Computed values

(101)-oriented alpha-cristobalite SiO2 with 4.9 Q3 Si-OH surface sites per nm², band of the O-H stretch of hydrogen-bonded OH bonded to Si (the lower in wavenumber of 2 such; one mode per cell) at the reacting site after the step Hf-O-H* + ZnEt2 → Hf-O-ZnEt* + C2H6 (earlier: HfCl4 binds at O-H and loses Cl as HCl, then H2O replaces the grafted group's Cl with OH, releasing HCl (three times)), 1.6 nm² cell; rev-vdW-DF2 (remark: such values missed their lab check in r2SCAN+rVV10; the product may have lower forms); harmonic wavenumber: 2890 cm-1